First-principles data

Formula  Space group  Case  Method  Remark  Formation energy [eV]
trigonal In$_{3}$La$_{3}$RhSi$_{2}$  P31m  neutral Si monovacancy, 27-atom supercell, referenced to the pure elements  r2SCAN  -  1.48
orthorhombic Cu$_{3}$PtZn$_{4}$  Pmma  neutral Zn monovacancy (site 1 of 2), 32-atom supercell, referenced to the pure elements  PBEsol  -  1.38
Mn2NiGe  P4/mmm  neutral H interstitial, 32-atom cell, from the pure elements  BEEF-vdW  doubtful: it includes the strain energy of another functional's geometry  -0.21
orthorhombic Ir$_{7}$Nb$_{5}$  Pmm2  neutral Nb monovacancy (site 3 of 3), supercell of 24 atoms, under iridium-rich conditions  PET-MAD-S 1.6 (machine-learned potential)  -  2.05
rhombohedral AsBa$_{2}$GaPt$_{6}$  R$\bar{3}$m  neutral Ba self-interstitial, 30-atom supercell, referenced to the pure elements  PET-MAD-S 1.6 (machine-learned potential)  -  1.26
monoclinic MoTa$_{3}$W$_{2}$  Pm  neutral W monovacancy (8-fold site), 36-atom supercell, referenced to the pure elements  HSE06  doubtful: it includes the strain energy of another functional's geometry  4.55
triclinic Ba$_{6}$N$_{2}$P  P$\bar{1}$  neutral interstitial O atom, 36-atom supercell, referenced to the pure elements  PBEsol  doubtful: it relaxed to a cell whose proportions differ from the given one's by over 8%  -4.53
cubic CoK$_{2}$N$_{6}$NaO$_{12}$  Fm$\bar{3}$  neutral interstitial H atom, 44-atom supercell, referenced to the pure elements  LDA  doubtful: it includes the strain energy of another functional's geometry  0.30
La6CoTe2  P31m  neutral La vacancy (14-fold site), 27-atom cell, from the pure elements  HSE06  doubtful: it includes the strain energy of another functional's geometry  1.45
tetragonal Al$_{5}$RhY  P4/mmm  neutral Rh monovacancy, 56-atom supercell, referenced to the pure elements  PBEsol  doubtful  3.74
trigonal C$_{6}$Cd$_{2}$N$_{6}$Os  P$\bar{3}$1m  neutral Cd monovacancy, 30-atom supercell, referenced to the pure elements  HSE06  doubtful: it includes the strain energy of another functional's geometry  5.68
cubic GaTi$_{3}$  Pm$\bar{3}$n  neutral Ti-on-Ga antisite defect, supercell of 32 atoms, under titanium-rich conditions  r2SCAN  -  0.51